First-principles data

According to ωB97M-V//ωB97X-D3(BJ), the gas-phase dissociative ionization e⁻ + ZrCp(OH)2 → ZrCp(OH)⁺ + OH + 2 e⁻ (remark: not checked against measurements) has a thermodynamic threshold energy at 0 K of 11.15 eV. According to PBE0-D3(BJ)//ωB97X-D3(BJ), the gas-phase dissociative ionization e⁻ + BeMe2 → BeMe⁺ + CH3 + 2 e⁻ (remark: not checked against measurements) has a thermodynamic threshold energy at 0 K of 11.78 eV.